DFT results

HISS run on SrCuPtGe2(1 0 0) slab (space group #119), d_slab = 8.6 Å (remark: doubtful: it includes the strain energy of another functional's geometry) finished: surface energy = 0.9 J/m²
DFT-r2SCAN run on Hf5Si3 (space group #193), vanadium atom occupying a Si lattice site, site fraction 1/12 finished: lattice constant a = 7.868 Å, lattice constant c = 5.516 Å, mean distance from the doped site to its 11 nearest neighbours = 2.849 Å, change in volume per atom = 0.765 %
DFT-PBEsol run on Hf6TiN7 (space group #148), neutral Ti-on-Hf antisite defect (Ti_Hf), 28-atom host supercell finished: density of states within about 0.4 eV of the Fermi level = 0.355 states/eV per atom
HISS run on ordered In0.5Ga0.5BAs2(0 1 0) slab (space group #1), d_slab = 9.2 Å (remark: doubtful: it includes the strain energy of another functional's geometry) finished: surface energy = 0.6 J/m²
DFT-HSE06 run on Ba2NiB2O6(0 1 0) slab (space group #12), d_slab = 7.9 Å finished: electron affinity = 2.3 eV
SOGGA run on MgY2Zn3 (space group P-3m1), Ti substituting for Y (site 3 of 3), 1 in 12 (remark: doubtful: it includes the strain energy of another functional's geometry) finished: substitution energy = 0.8 eV
HSEsol run on CaCu2Al, (11-20) film, about 10 Å thick, with Ga for the outermost Al finished: density of states within about 0.2 eV of the Fermi level = 0.427 states/eV per atom
r2SCAN+D3(BJ) run on SrThBr6 (space group #51), 2D slab, 2-layer stack finished: hole mass (harmonic mean over directions) = 1.115 m_e
HSEsol run on In2GaP2As(1 0 0) slab (space group #119), d_slab = 8.2 Å (remark: doubtful: it includes the strain energy of another functional's geometry) finished: surface energy = 0.7 J/m²
DFT-PBEsol run on NbWS2Te2, Se atom occupying a S lattice site (Se_S) (next to 2 Nb and 1 W) in a sheet, site fraction 1/12 (remark: doubtful: the cells may differ in a second way, such as a distortion that only some of them made, so their differences needn't come from the stated change) finished: density of states within about 0.4 eV of the Fermi level = 0.559 states/eV per atom
DFT-PBEsol run on Sc5O2 (space group #2) finished: density of states within about 0.4 eV of the Fermi level = 1.056 states/eV per atom
PBEsol+DMFT run on CrIr3 (space group Pm-3m), Pt substituting for Cr, 11.1% Pt finished: largest lasting moment of a d shell in the paramagnet = 0.993 μB, largest instantaneous moment of a d shell = 2.285 μB
r2SCAN+D3(BJ)-ATM run on ordered Hg0.4Zn0.6Se0.6Te0.4(0 1 0) slab (space group #8), d_slab = 8.5 Å (remark: doubtful: it includes the strain energy of another functional's geometry) finished: surface energy = 0.3 J/m²
DFT-HSE06 run on Bi3SbSe6(0 1 0) slab (space group #11), d_slab = 8.2 Å finished: computed band gap = 2.0 eV
vdW-DF3-opt1 run on BaPtIn3(1 0 0) slab (space group #129), d_slab = 9.6 Å (remark: doubtful: it includes the strain energy of another functional's geometry) finished: surface energy = 0.8 J/m²
DFT-r2SCAN run on V5PtC2 (space group #71) finished: elastic Debye temperature = 411.2 K
HSE12 run on Cs2IrCl4Br2(1 0 0) slab (space group #139), d_slab = 7.4 Å (remark: doubtful: this k-mesh is coarse for a metal) finished: ionization energy = 7.3 eV
DFT-r2SCAN run on NiCu4Al5 (space group #123) finished: volume = 13 Å³ per atom
DFT-PBEsol run on In2Ga5Sb7 (space group P1), Mg substituting for In, 1 in 4 finished: lattice constant a = 6.228 Å, lattice constant b = 7.629 Å, lattice constant c = 9.770 Å, mean distance from the doped site to its 4 nearest neighbours = 2.768 Å, change in volume per atom = -0.882 %
DFT-r2SCAN run on LiTi3O6 (space group #146), neutral Ti vacancy (V_Ti) (site 3 of 3), 40-atom host supercell finished: net spin moment of the cell = 0.000 μB, largest spin moment on one atom = 0.000 μB
DFT-PBEsol run on Ru4Pt3(1 1 0) slab (space group #139), d_slab = 7.6 Å finished: surface energy = 3.0 J/m²
DFT-HSE06 run on Pd6ZnIn5(0 1 0) slab (space group #12), d_slab = 13.7 Å (remark: doubtful) finished: work function = 4.5 eV
r2SCAN+SOC run on HfSe4 (space group #124) finished: density of states within about 0.4 eV of the Fermi level = 0.111 states/eV per atom
r2SCAN+rVV10 run on Ru2Co (space group #187) finished: computed band gap = 0.0 eV
DFT-PBEsol run on Ti5Ir3 (space group #123), Mo atom occupying a Ti lattice site (Mo_Ti) (site 3 of 3), site fraction 1/20 finished: substitution energy = 1.1 eV
HSE06+D3(BJ) run on AsTe2 (space group #4), neutral As vacancy (V_As) (site 1 of 2), 36-atom host supercell finished: computed widest gap near the Fermi level = 0.412 eV, computed gap between filled and empty levels = 0.000 eV
PBEsol+DMFT run on CsMnAs (space group P4/nmm), Sb substituting for Mn, 1 in 8 finished: largest lasting moment of a d shell in the paramagnet = 3.619 μB, largest instantaneous moment of a d shell = 3.763 μB
DFT-r2SCAN run on ScCu9In2 (space group #12), neutral interstitial H (H_i), 36-atom host supercell finished: largest shift of a host atom = 0.141 Å
DFT-r2SCAN run on ordered K0.5Li0.5CuCl2 (space group #23) finished: formation energy = -1.4 eV per atom
DFT-r2SCAN run on YNiZn4 (space group #187), Ga atom occupying a Zn lattice site (Ga_Zn) (8-fold site), x_Ga = 4.17% finished: density of states within about 0.4 eV of the Fermi level = 0.493 states/eV per atom
DFT-PBEsol run on Heusler TiRu2Si(1 1 0) slab, d_slab = 6.3 Å finished: density of states within about 0.2 eV of the Fermi level = 0.652 states/eV per atom
DFT-PBEsol run on Ba2AuCu, (11-20) film, about 9 Å thick finished: work function = 2.6 eV